Calculated properties

Ba5SrLa2Zn8 (space group I4/mmm) by PBEsol → enthalpy of formation -0.16 eV/atom
Cd3Sn3Se4Te2 (space group C2/m) by PET-OMAD-S (machine-learned potential) → enthalpy of formation -0.37 eV/atom
NbSnSi6C4Ge4 (space group Amm2) by rSCAN (remark: doubtful: it includes the strain energy of another functional's geometry) → enthalpy of formation 0.31 eV/atom
Ba6CdAu (space group I4/mmm) by r2SCAN → enthalpy of formation -0.27 eV/atom
Ta3PdAu2Zn6 (space group Cmmm) by PET-OMat-S (machine-learned potential) → enthalpy of formation -0.14 eV/atom
W5Al (space group C2/m) by PET-OMat-S (machine-learned potential) → enthalpy of formation 0.02 eV/atom
Ba2ScBiZr2O9 (space group Cmmm) by LDA (remark: doubtful: it includes the strain energy of another functional's geometry) → enthalpy of formation -3.23 eV/atom
LiLuNiSi (space group F-43m) by PET-OMat-S (machine-learned potential) → enthalpy of formation -0.57 eV/atom
MgCo2AsP (space group I4mm) by AM05 (remark: doubtful: it includes the strain energy of another functional's geometry) → enthalpy of formation -0.50 eV/atom
AuSnSb (space group F-43m) by PET-OMat-S (machine-learned potential) → enthalpy of formation -0.08 eV/atom
LaIr2In9 (space group P6/mmm) by MACE-MPA-0 (machine-learned potential) → enthalpy of formation -0.21 eV/atom
Ga4NAs2Bi (space group R3m) by PBEsol → enthalpy of formation 0.01 eV/atom
BaCa2Al2Ga2 (space group R-3m) by vdW-DF → enthalpy of formation -0.43 eV/atom
Y3LuC3 (space group Cc) by LDA (remark: doubtful: it includes the strain energy of another functional's geometry) → enthalpy of formation -0.31 eV/atom
Rb3RhH6 (space group Fm-3m) by AM05 → enthalpy of formation -0.39 eV/atom
Cs2TiI3Cl3 (space group Fmm2) by LDA (remark: doubtful: it includes the strain energy of another functional's geometry) → enthalpy of formation -1.72 eV/atom
PbZn5S4Te2 (space group R3) by SCAN (remark: doubtful: it includes the strain energy of another functional's geometry) → enthalpy of formation -0.69 eV/atom
CaZnSeTe (space group R3m) by WC → enthalpy of formation -0.85 eV/atom
TaNbN2 (space group Pm), Pm-ordered, unlike-pair fraction 42% by SevenNet-0 (machine-learned potential) → enthalpy of formation -0.93 eV/atom
HfPo (space group F-43m) by RPA@r2SCAN → enthalpy of formation 0.63 eV/atom
Ga2AlB2As5 (space group Cm), Cm-ordered, unlike-pair fraction 50% by MACE-MPA-0 (machine-learned potential) → enthalpy of formation -0.07 eV/atom
VMoF6 (space group R-3) by LDA (remark: doubtful: it includes the strain energy of another functional's geometry) → enthalpy of formation -2.75 eV/atom
Co2B (space group P63/mmc) by r2SCAN → enthalpy of formation 0.01 eV/atom
Fe3Pt2PdNi6 (space group Pmm2) by SevenNet-0 (machine-learned potential) → enthalpy of formation -0.05 eV/atom
Au2CdGeS4 (space group Pmn21) by PET-OMat-S (machine-learned potential) → enthalpy of formation -0.25 eV/atom
Cs3K3P2 (space group R-3m) by SG4 → enthalpy of formation 0.02 eV/atom
LaPtSbO6 (space group P-31m) by r2SCAN → enthalpy of formation -1.96 eV/atom
In2MnZnF6 (space group Fm-3m) by r2SCAN → enthalpy of formation -2.34 eV/atom
Ag2Rh5 (space group I4/mmm) by PET-OMat-S (machine-learned potential) → enthalpy of formation 0.08 eV/atom
V2Si5C7 (space group R3m) by r2SCAN → enthalpy of formation -0.17 eV/atom
HfZrTaNbSn2 (space group Ama2) by mBEEF (remark: doubtful: it includes the strain energy of another functional's geometry) → enthalpy of formation -0.38 eV/atom
Ag2HgSiO4 (space group I-4) by r2SCAN → enthalpy of formation -1.24 eV/atom